When the reaction HCOOH* → COOH* + H* on Ru(0001) precovered with 2.9 TMM per nm² (1.02 nm² cell, tmm: trimethylenemethane) is calculated with rev-vdW-DF2 (remark: this method missed its lab check on clean surfaces' barriers; the barrier may be far too high, as the top wasn't joined to the reactant; any barrier to entering the layer is left out; no saddle, as the path falls straight to the products), the energy of the proposed path's top relative to the gas-phase reactant is -0.01 eV.
We ran r²SCAN+rVV10//rev-vdW-DF2 on the reaction MoH2Cp2* → MoHCp2* + H* on Mo(321) precovered with 10.8 NH per nm² (1.67 nm² surface supercell) (remark: the same calculation in rev-vdW-DF2 missed its lab check on clean surfaces' barriers; no saddle, as the path falls straight to the products; the top lies below the separated reactants or products) and found that its energy of the proposed path's top relative to the gas-phase reactant is -0.87 eV.
We ran RPBE//rev-vdW-DF2 on Si2H6* → SiH3SiH2* + H* on I-precovered, Si-terminated NbSi2(10-12) (5.2 I/nm²) (1.53 nm² surface supercell) (remark: the layer rearranges into a higher form than its reference, and a lower one may exist; any barrier to entering the layer is left out; no saddle, as the path falls straight to the products) and found that its energy of the proposed path's top relative to the gas-phase reactant is 0.49 eV.